Simulation summary

Q: What does PBEsol on HSE06 geometries give for a complex of a substitutional lanthanum impurity at the hafnium site and a substitutional niobium impurity at the hafnium site in monoclinic HfO₂ (space group P2₁/c, #14) (spin-1 center in the +2 charge state, symmetry close to C1)?
A: The spin population summed over all Hf atoms is -0.06 electrons, the spin population summed over all La atoms is 0.03 electrons, the spin population summed over all Nb atoms is 0.00 electrons and the spin population summed over all O atoms is 2.03 electrons.

Q: What does DD-PBE0 on HSE06 geometries give for a complex of a substitutional lanthanum impurity at the zirconium site and a substitutional scandium impurity at the hafnium site in ordered Hf₀.₅Zr₀.₅O₂ (space group Pc, #7) (polar orthorhombic, layer-by-layer Hf/Zr ordering on (001), defect charge -1, total spin 1/2, defect point group ≈ C1) (remark: this charge is never the stable one)?
A: The spin population summed over all Hf atoms is 0.01 electrons, the spin population summed over all La atoms is 0.03 electrons, the spin population summed over all O atoms is 0.99 electrons, the spin population summed over all Sc atoms is -0.01 electrons and the spin population summed over all Zr atoms is -0.02 electrons.

Task: estimate the HSE06 hybrid DFT result for a complex of a substitutional hafnium impurity at the zirconium site and a native oxygen interstitial in monoclinic ZrO₂ (space group P2₁/c, #14) (q = -1, S = 1/2, approximately C1 symmetry) (remark: this charge is never the stable one).
Answer: spin population summed over all Hf atoms -0.01 electrons, spin population summed over all O atoms 1.04 electrons and spin population summed over all Zr atoms -0.04 electrons

Task: estimate the HSE06 hybrid DFT result for a complex of a substitutional titanium impurity at the hafnium site and a silicon vacancy in zircon-type HfSiO₄ (spin-1/2 center with charge -3, near-Cs symmetry).
Answer: spin population summed over all Hf atoms -0.01 electrons, spin population summed over all O atoms 1.00 electrons, spin population summed over all Si atoms 0.01 electrons and spin population summed over all Ti atoms 0.00 electrons